At the LDA level, AlPSnS in P3m1 (remark: doubtful) shows an average high-frequency dielectric constant of 9.712 and a directionally averaged long-wavelength refractive index of 3.116.
At the r2SCAN level, Ba4AsTe2I in I4/mmm (lattice parameters set to Ba4SbTe2I values) (remark: doubtful) shows an average high-frequency dielectric constant of 5.577 and a directionally averaged long-wavelength refractive index of 2.361.
At the LDA level, CsRbK2O4 in C2 shows an average high-frequency dielectric constant of 2.922 and a directionally averaged long-wavelength refractive index of 1.709.
According to AM05, BaSrCa2O4 in P4/mmm has an average high-frequency dielectric constant of 3.974, a directionally averaged long-wavelength refractive index of 1.994 and a birefringence (ne − no) of 0.001.
According to GAM, ScCuTe2 in P-42_1m (remark: doubtful) has an average high-frequency dielectric constant of 14.59 and a directionally averaged long-wavelength refractive index of 3.820.
At the PBEsol level, BaSrO2 in P4/mmm shows an average high-frequency dielectric constant of 4.091, a directionally averaged long-wavelength refractive index of 2.023 and a birefringence (ne − no) of 0.000.
At the r2SCAN level, TlTeS in P1 (+2.25% biaxial strain in the (001) plane, other dimensions held) (remark: doubtful) shows an average high-frequency dielectric constant of 9.162 and a directionally averaged long-wavelength refractive index of 3.027.
At the PBEsol level, SnHgS2 in R3m (remark: doubtful) shows an average high-frequency dielectric constant of 12.21 and a directionally averaged long-wavelength refractive index of 3.494.